At the r2SCAN+U level, CsRb2CoO4(O2) (Ibam) shows a theoretical density of 3.86 g cm⁻³ and an energy relative to competing phases of 140 meV/atom. According to r2SCAN+U, iron antimonate (Pbcn) has a theoretical density of 6.02 g cm⁻³. In experiments on FeSbO4 (rutile, P42/mnm), the density is 6 g/cm³ (powder). According to DFT-r2SCAN, Sr2(NO3)(OH)3 (P-62m) has a theoretical density of 3.57 g cm⁻³, an energy relative to competing phases of -21 meV/atom and a cohesive energy of 4.40 eV/atom. According to DFT-r2SCAN, silver thioarsenate (Pmn21) has a theoretical density of 4.84 g cm⁻³, an energy relative to competing phases of -2 meV/atom and a cohesive energy of 3.06 eV/atom. At the r2SCAN+rVV10 level, CdIn2SnP4 (I-4) shows a theoretical density of 4.79 g cm⁻³, an energy relative to competing phases of 7 meV/atom and a cohesive energy of 3.29 eV/atom. According to DFT-r2SCAN, RbAuZn (P-3m1) has a theoretical density of 6.15 g cm⁻³, an energy relative to competing phases of 30 meV/atom, a cohesive energy of 2.11 eV/atom and a N(E_F) of 0.27 per eV per atom. According to HSEsol, InAsTe2 (R-3m) has a theoretical density of 6.68 g cm⁻³ and an energy relative to competing phases of 179 meV/atom. At the r2SCAN+U+rVV10 level, normal spinel magnesium orthotitanate shows a theoretical density of 3.64 g cm⁻³. Experimentally, it has a density of 3520 kg/m³ (cubic).